| formula | space group | system | theory | remark | result |
|---|---|---|---|---|---|
| ZrCo6Si5Ge | No. 183 | - | r²SCAN+rVV10 | doubtful: it includes the strain energy of another functional's geometry | energy of mixing from ZrCo6Ge6 and ZrCo6Si6 in the P6/mmm structure -8.074 meV/atom |
| Pt | No. 225 | substitutional Ni (Ni_Pt), 6.25% Ni | r2SCAN meta-GGA | - | lattice constant a 3.921 Å; mean distance from the doped site to its 12 nearest neighbours 2.744 Å; change in volume per atom -1.722 % |
| fluorite-type CoSi2 | - | neutral native Si interstitial (Si_i), 24-atom cell, Si-rich | SevenNet-0 (machine-learned potential) | - | defect formation energy 1.75 eV |
| MnFePBr | No. 25 | free-standing 2D crystal, 3 layers | rVV10 | doubtful | work function 5.30 eV |